Calculated properties

crystal  space group  case  functional  remark  result
Ni₂AuIn  #225  -  GGA-PBEsol  -  average DOS within approximately ±0.4 eV of the Fermi level 0.625 states/eV per atom
TiFe6Ge4Si2  P6/mmm  -  GGA-PBEsol  doubtful  average DOS within approximately ±0.4 eV of the Fermi level 0.935 states/eV per atom; maximum site-projected spin moment 1.407 μ_B
Ge₁₃C₃  #160  -  r2SCAN meta-GGA  -  average DOS within approximately ±0.4 eV of the Fermi level 0.068 states/eV per atom
ordered Ba₀.₅Sr₀.₅RuO₃  #194  6 GPa  GGA-PBEsol  -  average DOS within approximately ±0.4 eV of the Fermi level 0.573 states/eV per atom
ReMo₃SSe₇  #6  -  optB88-vdW  -  average DOS within approximately ±0.4 eV of the Fermi level 0.245 states/eV per atom
Ca₂FeRu₃Si₂P₂  #8  -  r2SCAN meta-GGA  -  average DOS within approximately ±0.4 eV of the Fermi level 0.485 states/eV per atom; energy relative to the C2 ordering -2.137 meV per atom
FeBiO₄  #109  -  r2SCAN meta-GGA  doubtful: two programs disagree under PBEsol  average DOS within approximately ±0.4 eV of the Fermi level 0.160 states/eV per atom; spin polarisation of the electronic states near the Fermi level -10.15 %
Pb₄N₂Se  #63  -  GGA-PBEsol  -  average DOS within approximately ±0.4 eV of the Fermi level 0.186 states/eV per atom
Zr₅S₈  #166  -  GGA-PBEsol  -  average DOS within approximately ±0.4 eV of the Fermi level 0.364 states/eV per atom
NaLiCuF₆  #163  -  GGA-PBEsol  doubtful: the average over energy may be far from the value at the Fermi level itself, and can even change the other way  average DOS within approximately ±0.4 eV of the Fermi level 0.350 states/eV per atom
Hf₄TiNbN₆  #156  +5.4% [0001]/[11̄00] shear strain  r2SCAN meta-GGA  -  average DOS within approximately ±0.4 eV of the Fermi level 0.327 states/eV per atom; strain energy Es 22.13 meV per atom; stress in shear 11.90 GPa
MoVTe₄  #164  (0001) in-plane biaxial strain of +2%, no out-of-plane cell relaxation  SCAN+rVV10  -  average DOS within approximately ±0.4 eV of the Fermi level 0.225 states/eV per atom; spin polarisation of the electronic states near the Fermi level 44.02 %; maximum site-projected spin moment 1.388 μ_B
SrMgCoGa₂  #123  ferromagnetic order  GGA-PBEsol  doubtful: the average over energy may be far from the value at the Fermi level itself, and can even change the other way  average DOS within approximately ±0.4 eV of the Fermi level 0.587 states/eV per atom
RuRh₂In₃  #123  -  HLE17  doubtful: the average over energy may be far from the value at the Fermi level itself, and can even change the other way  average DOS within approximately ±0.4 eV of the Fermi level 0.409 states/eV per atom
TiNbAl₆  #67  4 GPa  GGA-PBEsol  -  average DOS within approximately ±0.4 eV of the Fermi level 0.305 states/eV per atom
YCu₂Sc₂Te₂O₄  #139  -  HSE06+D3(BJ)  -  average DOS within approximately ±0.4 eV of the Fermi level 0.097 states/eV per atom